Computed values

rev-vdW-DF2//r2SCAN+rVV10 gives HfCl4 adsorbed on a full inhibitor layer of butanethiol (bound by BuSH + NH2* → C4H9S* + NH3; 3.8 per nm²), less one molecule per cell, on monoclinic HfO2(001) after amination to coverages of 3.8 nm⁻² bridging NH2 and 3.8 nm⁻² bridging OH (1.06 nm² cell) (remark: not checked against measurements; the slab has a lower form) an adsorption energy of the intact molecule, negative when bound of -1.74 eV.

transition-state theory on rev-vdW-DF2//r2SCAN+rVV10 gives the reaction C4H10N* + H2 → BuNH2 + H* at a full inhibitor layer of butylamine (bound by BuNH2 → C4H10N* + ½ H2; 2.5 per nm²) on Ru (0001), bare (1.57 nm² cell, gas at 10 Pa) (remark: r2SCAN+rVV10 missed its lab check on layers' densities and losses; a lower path may exist) a log10 of the reverse rate constant in s⁻¹ at 250 °C of 1.5 and a log10 of the reactive sticking probability at 250 °C of -4.5.

transition-state theory on optB88-vdW//r2SCAN+rVV10 predicts that the reaction F* + Hf(NMe2)4 → NMe2* + HfF(NMe2)3 (Hf(NMe2)4 = tetrakis(dimethylamido)hafnium) on (111) face of TiN with a complete fluorine adlayer in the bulk-continuation nitrogen sites (0.93 nm² cell, gas at 10 Pa) (remark: r2SCAN+rVV10 missed its lab check on sticking probabilities; crowded by its periodic images; the saddle may be that of another motion) has an Arrhenius activation energy at 250 °C, relative to the adsorbed state of 1.74 eV, a log10 of the rate constant from the adsorbed state in s⁻¹ at 250 °C of -6.1 and a log10 of the reactive sticking probability at 250 °C of -18.0.

rev-vdW-DF2//r2SCAN+rVV10 gives the reaction MoCl5 → MoCl5* (between the inhibitors) at a full inhibitor layer of aniline (bound by aniline → C6H6N* + ½ H2; 3.7 per nm²) on Cu (110), bare (1.08 nm² cell) (remark: not checked against measurements; the adsorbed precursor is ionized, so this holds only at about one per cell; the top may be a constrained point on the way into the layer) a transition-state energy relative to the adsorbed state of 0.44 eV.

optB88-vdW//r2SCAN+rVV10 gives bis(ethylcyclopentadienyl)ruthenium adsorbed on a full inhibitor layer of butanethiol (bound by BuSH + OH* → C4H9S* + H2O; 3.8 per nm²), less one molecule per cell, on disordered RuO2 layer on Ru(0001), with 3.8 OH per nm² (a model of ruthenium's native oxide) (1.57 nm² cell) (remark: not checked against measurements; its electronic state is in doubt; one patch of a glass that a learned potential made; the reference layer relaxed to a lower form) an adsorption energy of the intact molecule, negative when bound of -1.15 eV.

r2SCAN+rVV10 predicts that tris(tert-butoxy)(hydroxy)silane adsorbed on a full inhibitor layer of (dimethylamino)trimethylsilane (bound by SiMe3(NMe2) → SiC5H14N* + ½ H2; 2.0 per nm²), less one molecule per cell, on Mo (110), bare (1.54 nm² cell) (remark: not checked against measurements) has an adsorption energy of the intact molecule, negative when bound of -1.27 eV.

transition-state theory on r2SCAN+rVV10 gives trimethylindium adsorbed on a full inhibitor layer of (dimethylamino)trimethylsilane (bound by SiMe3(NMe2) + H* → SiC3H9* + C2H7N; 2.7 per nm²), less one molecule per cell, on amorphous Al2O3 with 7.2 OH/nm² (1.11 nm² cell) (remark: not checked against measurements; one patch of a glass that a learned potential made; the slab has a lower form; with estimated vibrations) an Arrhenius activation energy Ea,des for desorption of the intact molecule, T = 250 °C of 1.29 eV, a log₁₀ of the Arrhenius prefactor for desorption of the intact molecule, in s⁻¹, at 250 °C of 19.9, a 150 °C rate constant for desorption as the intact molecule, as log10(k/s⁻¹) of 4.5, a 250 °C rate constant for desorption as the intact molecule, as log10(k/s⁻¹) of 7.5 and a 350 °C rate constant for desorption as the intact molecule, as log10(k/s⁻¹) of 9.4.

ωB97M-V//r2SCAN+rVV10 predicts that bis(ethylcyclopentadienyl)ruthenium adsorbed on β-Si3N4(0001) with Si-H and NH surface densities of 6.0 and 6.0 nm⁻² (1.50 nm² cell) (remark: not checked against measurements) has an adsorption energy of the intact molecule, negative when bound of -0.89 eV.

transition-state theory on optB88-vdW//r2SCAN+rVV10 predicts that the reaction N-H* + HfCp(NMe2)3 → N-Hf(C5H5)(NMe2)2* + HNMe2 (HfCp(NMe2)3 = (cyclopentadienyl)tris(dimethylamido)hafnium) on NH2-terminated α-cristobalite SiO2(101) (4.9 NH2/nm²) (1.63 nm² cell, gas at 10 Pa) (remark: r2SCAN+rVV10 missed its lab check on sticking probabilities; the slab has a lower form; the surface is metastable, as it has a lower form) has an Arrhenius activation energy at 250 °C, relative to the adsorbed state of 0.51 eV, a log10 of the rate constant from the adsorbed state in s⁻¹ at 250 °C of 5.8, a log10 of the reverse rate constant in s⁻¹ at 250 °C of 9.7 and a log10 of the reactive sticking probability at 250 °C of -3.7.

rev-vdW-DF2//r2SCAN+rVV10 predicts that the reaction MoOCl3* + H2 → MoHCl3(OH)* on amorphous MoO3 with 4.1 OH per nm² (a model of molybdenum's native oxide), carrying the product of MoOCl4 → MoOCl3* + Cl* (1.46 nm² cell) (remark: not checked against measurements; one patch of a glass that a learned potential made; the precursor's own reaction is doubtful) has a transition-state energy relative to the adsorbed state of 2.19 eV, a ΔETS (vs. separated reactants) of 2.17 eV and a reaction energy to the adsorbed products, relative to the separated reactants of 1.12 eV.

transition-state theory on r2SCAN+rVV10 predicts that the reaction N-H* + MoCl5 → N-MoCl4* + HCl on a-Si2N2O surface with 1.7 NH2 nm⁻², 3.4 OH nm⁻² and 3.4 NH nm⁻² (1.18 nm² cell, gas at 10 Pa) (remark: this method missed its lab check on sticking probabilities; its edge-sharing tetrahedra may be unusually reactive; one patch of a glass that a learned potential made; the adsorbed by-product has given its proton to another atom; the slab has a lower form; with estimated vibrations) has a log10 of the reverse rate constant in s⁻¹ at 250 °C of 2.4.

optB88-vdW//r2SCAN+rVV10 predicts that the reaction HfCp2Cl2 → C10H9Cl2Hf* + H* (by C-H scission; HfCp2Cl2 = dichlorobis(cyclopentadienyl)hafnium) on Co (0001), bare (0.84 nm² cell) (remark: r2SCAN+rVV10 missed its lab check on barriers; crowded by its periodic images; the adsorbed molecule has a nearly broken bond) has a transition-state energy relative to the adsorbed state of 0.86 eV.

transition-state theory on HSE06-D3(BJ)//r2SCAN+rVV10 predicts that the reaction MoCl3(μ-O)* + H2 → MoHCl2(μ-O)* + HCl on Si(100)-(2×1), with one H on each dimer atom, carrying the product of MoOCl4 → MoOCl3* + Cl* (opening one of the surface's Si-Si bonds) (1.18 nm² cell, gas at 10 Pa) (remark: not checked against measurements; a lower path may exist; other bonds change too; the precursor's own reaction is doubtful) has a common logarithm of the net per-site reaction rate in s⁻¹ at 150 °C, competition from other reactions ignored of -9.5, a common logarithm of the net per-site reaction rate in s⁻¹ at 250 °C, competition from other reactions ignored of -7.2, a common logarithm of the net per-site reaction rate in s⁻¹ at 350 °C, competition from other reactions ignored of -5.7 and a common logarithm of the net per-site reaction rate in s⁻¹ at 450 °C, competition from other reactions ignored of -4.6.

transition-state theory on rev-vdW-DF2//r2SCAN+rVV10 predicts that the reaction AlMe2(OiPr) → AlMe(OiPr)* + Me* (AlMe2(OiPr) = isopropoxodimethylaluminium) at a full inhibitor layer of butanethiol (bound by BuSH → C4H9S* + ½ H2; 6.1 per nm²) on W (110), bare (1.48 nm² cell, gas at 10 Pa) (remark: not checked against measurements; a higher saddle may lie on the way; from a constrained structure, not a true saddle; the inhibitors move aside, over an unknown barrier; with estimated vibrations) has a log10 of the rate constant from the adsorbed state in s⁻¹ at 250 °C of -22.1.

HSE06-D3(BJ)//r2SCAN+rVV10 predicts that the reaction Ge-H* + MoO2Cl2 → Ge-(MoO2Cl2·H)* on Si0.5Ge0.5(100) with Si–Ge dimers each carrying OH on the Si and H on the Ge, the OH alternating sides along the row (1.22 nm² cell) (remark: not checked against measurements; one random arrangement of the alloy) has a reaction energy to the adsorbed products, relative to the separated reactants of -0.86 eV.

transition-state theory on HSE06-D3(BJ)//r2SCAN+rVV10 predicts that the reaction Ru(tmm)(CO)3 → Ru(tmm)(CO)2* + CO (Ru(tmm)(CO)3 = tricarbonyl(trimethylenemethane)ruthenium) at a full inhibitor layer of ethanol (bound by EtOH + OH* → C2H5O* + H2O; 5.7 per nm²), less one molecule per cell, on native cobalt oxide, modelled as wurtzite CoO(0001) with 5.7 bridging OH/nm² (1.40 nm² cell, gas at 10 Pa) (remark: not checked against measurements; from a constrained structure, not a true saddle; with estimated vibrations) has a log10 of the rate constant from the adsorbed state in s⁻¹ at 250 °C of -12.7.

r2SCAN+rVV10 gives the reaction Ru(Et-chd)* + H2 → RuH(Et-chd·H)* on amorphous Ta2O5 with 4.7 OH per nm², carrying the product of Ru(PhEt)(Et-chd) → RuC8H12* + C8H10* (and then C8H10 leaves to the gas) (1.27 nm² cell) (remark: not checked against measurements; a barrierless path may exist; a lower path may exist; one patch of a glass that a learned potential made; the precursor's own reaction is doubtful; the slab has a lower form) a ΔETS (vs. separated reactants) of 0.55 eV and a highest energy barrier from a minimum lying on the path itself of 0.97 eV.